* Sc2BiSbTe6 in #8, neutral tellurium vacancy (site 4 of 6), 30-atom cell: HSE06+D3(BJ) theoretical largest energy gap near the Fermi level 1.069 eV, theoretical HOMO-LUMO energy gap ΔE_HL 1.069 eV
* Lu4Hf3O12 in #2: r²SCAN0 theoretical largest energy gap near the Fermi level 7.285 eV, theoretical HOMO-LUMO energy gap ΔE_HL 7.285 eV